Crystal; System; Method; Remark; Shortest interfacial Ni-Ta bond, adsorbate Ni to substrate Ta [Å]
NiCp2 adsorbed on bare cubic TaN(100), distorted; coverage 0.65 per nm², intact; vdW-DF2; "partly dissociated, with a bond stretched by over 18%; the thin slab distorts; the surface is metastable, as it has a lower form"; 2.67